Crystal & Space group & Functional & Remark & Energy of mixing from In2Y3Al3N8 and Sb2Y3Al3N8 in the Pm structure [meV/atom] \\
\hline
monoclinic Al3 In1 N8 Sb1 Y3 & Pm & DFT-PBEsol & doubtful: it includes the strain energy of another functional's geometry & -4.062 \\